Calculated properties

## baddeleyite-type HfO2, nickel replacing hafnium, charge -2, spin 1, about C1 symmetry, nucleus: O with 3 Hf at 2.10 to 2.19 Å and 1 Ni at 2.20 Å, 2.2 Å from the atom with the most spin
r²SCAN on HSE06 geometries results
remark: in a test radical the isotropic part was over 25% off the all-electron value
¹⁷O A_iso: -17.1 MHz
¹⁷O dipolar hyperfine coupling T (A∥ = a_iso + 2T): -3.38 MHz

## low quartz (SiO2), iron replacing silicon, charge 0, spin 2, about C2 symmetry, nucleus: O with 1 Si at 1.62 Å and 1 Fe at 1.74 Å, 1.74 Å from the atom with the most spin, mean of 2 alike
PBEsol on HSE06 geometries results
¹⁷O A_iso: -17.0 MHz
¹⁷O dipolar hyperfine coupling T (A∥ = a_iso + 2T): 3.81 MHz
¹⁷O CQ: -4.17 MHz
atomic spin population (Voronoi partitioning): 0.182 electrons